Within PBEsol on HSE06 geometries, Al on Hf's site next to interstitial Cu in monoclinic HfO2 [P21/c] (charge +1, spin 1/2, about C1 symmetry, nucleus: O with 1 Al at 1.92 Å, 1 Cu at 1.95 Å and 2 Hf at 2.17 to 2.22 Å, 1.95 Å from the atom with the most spin) is found to have an isotropic ¹⁷O hyperfine coupling a of -36.1 MHz, an axial ¹⁷O hyperfine coupling b (A∥ = a + 2b) of -18.1 MHz, a quadrupole coupling eQVzz/h of ¹⁷O of 3.51 MHz and a net spin on the atom (in its Voronoi cell) of 0.108 electrons.

Within HSE06, Y on Zr's site next to Y on Zr's site in monoclinic ZrO2 [P21/c] (charge -1, spin 1/2, about C1 symmetry, nucleus: O with 2 Zr at 2.00 to 2.14 Å and 1 Y at 2.18 Å, 2.87 Å from the atom with the most spin) (remark: this charge is never the stable one) is found to have an isotropic ¹⁷O hyperfine coupling a of -6.93 MHz, an axial ¹⁷O hyperfine coupling b (A∥ = a + 2b) of -5.78 MHz, a quadrupole coupling eQVzz/h of ¹⁷O of -1.10 MHz, a field-gradient asymmetry η of 0.28, a net spin on the atom (in its Voronoi cell) of 0.032 electrons and a net s spin on the atom (in its PAW sphere) of 0.001 electrons.

The S_O-H_i associate in low quartz (SiO2) (charge 0, spin 1/2, about C1 symmetry, nucleus: O with 2 Si at 1.61 Å, 2.55 Å from the atom with the most spin) was studied in r2SCAN on HSE06 geometries (remark: this charge is never the stable one; in a test radical the isotropic part was over 25% off the all-electron value), where its isotropic ¹⁷O hyperfine coupling a equals -19.6 MHz and its axial ¹⁷O hyperfine coupling b (A∥ = a + 2b) equals -2.65 MHz.

The F_O-Hf_Al associate in theta-Al2O3 [C2/m] (charge -1, spin 1/2, on the O site with 3 Al at a mean 1.83 Å and the Al site with 6 O at a mean 1.93 Å, about C1 symmetry, nucleus: O with 3 Al at 1.74 to 1.87 Å, 3.46 Å from the atom with the most spin) was studied in r2SCAN on HSE06 geometries (remark: in a test radical the isotropic part was over 25% off the all-electron value), where its isotropic ¹⁷O hyperfine coupling a equals -25.0 MHz and its axial ¹⁷O hyperfine coupling b (A∥ = a + 2b) equals -2.51 MHz.

Zr on Y's site next to a vacancy of O in cubic Y2O3 [Ia-3] (charge 0, spin 1/2, on the Y site with 6 O at a mean 2.28 Å, about C1 symmetry, nucleus: O with 1 Zr at 2.09 Å and 3 Y at 2.28 to 2.34 Å, 2.09 Å from the atom with the most spin) was studied in DD-PBE0 on HSE06 geometries, where its isotropic ¹⁷O hyperfine coupling a equals -3.17 MHz, its axial ¹⁷O hyperfine coupling b (A∥ = a + 2b) equals -4.12 MHz, its quadrupole coupling eQVzz/h of ¹⁷O equals -0.72 MHz and its net spin on the atom (in its Voronoi cell) equals 0.049 electrons.

The Sc_Mg-H_i associate in B1 MgO (charge +1, spin 1/2, about C3v symmetry, nucleus: O with 1 H at 1.74 Å and 6 Mg at 2.09 to 2.19 Å, 1.74 Å from the atom with the most spin) was studied in DD-PBE0 on HSE06 geometries (remark: this charge is never the stable one), where its isotropic ¹⁷O hyperfine coupling a equals -114 MHz, its axial ¹⁷O hyperfine coupling b (A∥ = a + 2b) equals -28.0 MHz, its quadrupole coupling eQVzz/h of ¹⁷O equals -1.71 MHz and its net spin on the atom (in its Voronoi cell) equals 0.168 electrons.

Within r2SCAN on HSE06 geometries, a Ta_Ga center in β-Ga2O3 (charge +1, spin 1/2, on the Ga site with 6 O at a mean 2.00 Å, about Cs symmetry, nucleus: O with 3 Ga at 1.89 to 2.08 Å and 1 Ta at 2.14 Å, 2.14 Å from the atom with the most spin, mean of 2 alike) (remark: sensitive to the k-mesh; in a test radical the isotropic part was over 25% off the all-electron value) is found to have an isotropic ¹⁷O hyperfine coupling a of -12.8 MHz and an axial ¹⁷O hyperfine coupling b (A∥ = a + 2b) of -2.04 MHz.

Within PBEsol on HSE06 geometries, As on Ge's site in rutile GeO2 [P42/mnm] (charge 0, spin 1/2, about D2h symmetry, nucleus: O with 3 Ge at 1.87 to 1.91 Å, 4.42 Å from the atom with the most spin, mean of 8 alike) (remark: this charge is never the stable one) is found to have an isotropic ¹⁷O hyperfine coupling a of -11.8 MHz, an axial ¹⁷O hyperfine coupling b (A∥ = a + 2b) of -0.89 MHz, a quadrupole coupling eQVzz/h of ¹⁷O of 7.79 MHz and a net spin on the atom (in its Voronoi cell) of 0.007 electrons.

Within PBEsol on HSE06 geometries, the P_Si-Ti_Hf associate in tetragonal HfSiO4 [I41/amd] (charge -3, spin 1, about C1 symmetry, nucleus: O with 1 Si at 1.61 Å, 1 Hf at 2.06 Å and 1 Ti at 2.24 Å, 2.24 Å from the atom with the most spin) is found to have an isotropic ¹⁷O hyperfine coupling a of -2.23 MHz, an axial ¹⁷O hyperfine coupling b (A∥ = a + 2b) of -0.73 MHz, a quadrupole coupling eQVzz/h of ¹⁷O of -3.01 MHz and a net spin on the atom (in its Voronoi cell) of 0.022 electrons.

A Tc substitutional on Zn in wurtzite zinc(II) oxide (charge +3, spin 1, about C3v symmetry, nucleus: O with 1 Tc at 1.83 Å and 3 Zn at 2.13 to 2.24 Å, 1.83 Å from the atom with the most spin, mean of 3 alike) was studied in r2SCAN on HSE06 geometries (remark: in a test radical the isotropic part was over 25% off the all-electron value), where its isotropic ¹⁷O hyperfine coupling a equals -6.54 MHz and its axial ¹⁷O hyperfine coupling b (A∥ = a + 2b) equals -8.50 MHz.

Within HSE06, the Ta_Hf-Y_Zr associate in ordered Hf0.5Zr0.5O2 [Pc] (polar orthorhombic phase, Hf and Zr in alternate (001) planes, charge -1, spin 1/2, about C1 symmetry, nucleus: O with 1 Ta at 2.14 Å, 2 Zr at 2.14 to 2.28 Å and 1 Hf at 2.22 Å, 2.14 Å from the atom with the most spin) is found to have an isotropic ¹⁷O hyperfine coupling a of 1.43 MHz, an axial ¹⁷O hyperfine coupling b (A∥ = a + 2b) of -3.38 MHz, a quadrupole coupling eQVzz/h of ¹⁷O of 0.91 MHz, a field-gradient asymmetry η of 0.86, a net spin on the atom (in its Voronoi cell) of 0.039 electrons and a net p spin on the atom (in its PAW sphere) of 0.006 electrons.

Within PBEsol on HSE06 geometries, the Al_Ti-F_O associate in rutile TiO2 [P42/mnm] (charge -1, spin 1/2, about C1 symmetry, nucleus: O with 3 Ti at 1.88 to 2.03 Å, 2.03 Å from the atom with the most spin, mean of 2 alike) is found to have an isotropic ¹⁷O hyperfine coupling a of 3.75 MHz, an axial ¹⁷O hyperfine coupling b (A∥ = a + 2b) of -1.72 MHz, a quadrupole coupling eQVzz/h of ¹⁷O of 0.97 MHz and a net spin on the atom (in its Voronoi cell) of 0.010 electrons.